Calculated properties

| formula | space group | system | method | result |
|---|---|---|---|---|
| YFe<sub>4</sub>Sn<sub>6</sub> | - | thin (001)-oriented layer, thickness ≈ 9 Å, indices referred to the ordered cell, Si substituted for the outermost Sn | HISS | average DOS within approximately ±0.2 eV of the Fermi level 0.312 states/eV per atom; spin polarisation near the Fermi level -1.10 %; largest on-site spin moment 2.762 μB |
| Nb8Ni | I4/mmm | (110) surface, 20.3 Å film | DFT-r2SCAN | average DOS within approximately ±0.2 eV of the Fermi level 1.060 states/eV per atom |
| (100)-oriented AuCu<sub>2</sub>SiS<sub>4</sub> surface | I-42m, tetragonal | film thickness 13.4 Å | DFT-HSE06 | average DOS within approximately ±0.2 eV of the Fermi level 0.418 states/eV per atom |
| (100)-oriented Zr<sub>2</sub>ZnIn surface | I4/mmm, tetragonal | film thickness 8.7 Å | r2SCAN+SOC | average DOS within approximately ±0.2 eV of the Fermi level 0.896 states/eV per atom |
| (010)-oriented IrCo surface | Pnma, orthorhombic | film thickness 8.4 Å | r2SCAN+rVV10 | average DOS within approximately ±0.2 eV of the Fermi level 1.188 states/eV per atom; spin polarisation near the Fermi level -8.28 %; largest on-site spin moment 2.043 μB |
| Sc<sub>2</sub>ZnGa | - | thin (110)-oriented layer, approx. thickness 9 Å, Au instead of the outermost Ga | WC | average DOS within approximately ±0.2 eV of the Fermi level 0.805 states/eV per atom |
| (110)-oriented Y<sub>2</sub>TeSe surface | P4mm, tetragonal | film thickness 14.5 Å | vdW-DF3-opt1 | average DOS within approximately ±0.2 eV of the Fermi level 0.533 states/eV per atom |
| Sb4Se3Te3 | Immm | (010) surface, 9.1 Å film | HISS | average DOS within approximately ±0.2 eV of the Fermi level 0.369 states/eV per atom |